Computed values

Calculations on the gas-phase dissociative ionization e⁻ + AsMe2(NHMe) → AsMe(NHMe)⁺ + CH3 + 2 e⁻ with r2SCAN-D4//ωB97X-D3(BJ) (remark: not checked against measurements) yield a thermochemical onset at 0 K of 8.95 eV. Calculations on the H_i–C_Si pair in Si-I (charge -1, atom: Si with 1 C at 1.96 Å and 3 Si at 2.34 to 2.41 Å, 2.0 Å from the defect) with HSE06 ΔSCF on r2SCAN geometries (remark: such values missed their lab check; one k-point can split like atoms by about 0.3 eV; the frozen core may make Si's shifts 10 to 20% too large) yield a Si 2p binding energy shift with respect to the pristine bulk of 0.22 eV. Calculations on a Zr atom (in C6H18N3Zr; bonded to 3 N, and to 2 O of the surface) of the adsorbed product of the step O-H* + Zr(NMe2)4 → O-Zr(NMe2)3* + HNMe2 on hydroxylated wurtzite ZnO(0001) (5.6 bridging OH/nm²) (adsorbed at a surface density of 0.92 × 10¹⁴ per cm²) with r2SCAN on r2SCAN+rVV10 geometries (remark: the slab has an unscreened polarization field; the product may have lower forms) yield a ground-state q_Bader(Zr) of 2.46 e, a Q_Bader of Zr (final state, incl. core-hole charge) of 2.44 e and a gain in QTAIM electron population of the adsorbate due to the core hole (exaggerates the charge transfer) of 0.47. With r2SCAN-D4//ωB97X-D3(BJ), we obtain for the gas-phase formation of Ga(C2H5)2Cl and SiH2ClCH2CH3 from Ga(C2H5)3 and SiH2Cl2 via ligand exchange (remark: not checked against measurements) a H(TS) − H(separated reactants) at 298 K on the singlet (S = 0) surface of 71.5 kJ/mol. With optB88-vdW//r2SCAN+rVV10, we obtain for the reaction BuSH → C4H9S* + H* (by C-H scission; BuSH = butanethiol) on bare Ir(111) slab (surface cell area 1.02 nm²) (remark: not checked against measurements) a reaction energy from the separated reactants to the adsorbed products, with the surface annealed of -1.60 eV. Calculations on gaseous Zr(OEt) (name: ethoxozirconium) with ωB97M-V//ωB97X-D3(BJ) yield a Zr 4d contribution to the orbital occupied by the extra electron at the optimized anion geometry of 96 % and a r_rms of the extra electron's orbital in the relaxed anion of 1.5 Å. Calculations on Mg5Tl2 (Ibam) (r2SCAN structure, axes c < a < b) with HSE06 + Boltzmann transport with a constant relaxation time (remark: the same calculation in r2SCAN missed its lab check on Hall coefficients for a constant mean free path) yield an ordinary Hall coefficient for B ∥ a and ωcτ ≪ 1 at 295 K (RH < 0 for electrons) of -1.80 ×10⁻¹⁰ m³/C, an ordinary RH (B ∥ b, B → 0, 295 K) of -1.77 ×10⁻¹⁰ m³/C, a low-field ordinary RH (295 K, H ∥ c) of 0.401 ×10⁻¹⁰ m³/C and a 295 K ordinary Hall coeff. (low field, avg. over directions, − for electrons, + for holes) of -1.06 ×10⁻¹⁰ m³/C. With transition-state theory on optB88-vdW//r2SCAN+rVV10, we obtain for MoCl5 adsorbed on a full inhibitor layer of 3-hexyne (bound by hexyne → C6H9* + ½ H2; 3.3 per nm²), less one molecule per cell, on bare Mo(110) slab (surface cell area 1.54 nm²) (remark: not checked against measurements; with estimated vibrations) an Arrhenius desorption activation energy of the intact molecule at 400 °C of 4.32 eV, a log10 of the rate constant for non-dissociative desorption in s⁻¹ at 250 °C of -23.6, a log10 of the rate constant for non-dissociative desorption in s⁻¹ at 400 °C of -14.3 and a log10 of the rate constant for non-dissociative desorption in s⁻¹ at 550 °C of -8.4. Calculations on adsorbed SiF2N(CH3)2 on Si-terminated tetragonal MoSi2(112) with r2SCAN+rVV10//rev-vdW-DF2 (remark: the same calculation in rev-vdW-DF2 missed its lab check) yield an E_form relative to CH4, NH3, SiH4, HF and H2 gases of -2.88 eV. Calculations on the reaction AlH2(EtCp)* → AlH2* + (EtCp)* on Al/Co-terminated CoAl(110) with RPBE//rev-vdW-DF2 (remark: the saddle has no imaginary mode on a rigid slab; may include the slab's own magnetism) yield an Ea from the adsorbed reactant of 0.35 eV and an Ea,app (from the gas-phase reactant) of -1.58 eV. Calculations on the gas-phase ion-pair formation e⁻ + SnCl4(NHMe2) → SnCl4⁻ + HNMe2⁺ + e⁻ with PBE0-D3(BJ)//ωB97X-D3(BJ) (remark: not checked against measurements) yield a thermochemical onset at 0 K of 6.38 eV. With LAK on r2SCAN geometries, we obtain for an O atom (bonded to 1 In, 1 Ga and 2 Zn; to 1 Ga and 2 Zn without the defect; 3.66 Å from the defect) at an O vacancy holding one H (charge +1; as H on metal; the missing O was bonded to 1 In, 2 Ga and 1 Zn; nearest metals Ga at 1.7 Å, In at 2.5 Å, Ga at 2.6 Å, Zn at 2.7 Å and Ga at 3.4 Å) in amorphous InGaZnO4 of low density (5.53 g/cm³) (remark: such values missed their lab check; a learned potential made the glass) a C_Q(¹⁷O) of 4.73 MHz. With r2SCAN+rVV10, we obtain for P42/nmc tetragonal ZrO2 containing 3.12% lanthanum and 3.12% tantalum on the metal sites (fully relaxed, single Zr30LaTaO64 SQS) (remark: not checked against measurements) a bulk modulus (Voigt–Reuss–Hill average) of 180 GPa and a modulus of rigidity (Hill average) of 59 GPa. Calculations on gaseous GeF4(SMe2)⁻ (doublet, in loosely held pieces, anion of: (dimethyl sulfide)tetrafluorogermanium) with ωB97X-D3(BJ) yield a closest Ge-F distance of 1.770 Å and a Ge–S distance of 5.070 Å. Calculations on gaseous Si(NMe2)(OMe) (name: (dimethylamido)(methoxo)silicon) with ωB97M-V without VV10//ωB97X-D3(BJ) yield an electric dipole moment of 0.69 D. Calculations on the gas-phase dissociative electron attachment e⁻ + BMe2(SMe) → BMe2⁻ + SMe with ωB97M-V//ωB97X-D3(BJ) (remark: not checked against measurements) yield a thermochemical onset at 0 K of 4.54 eV.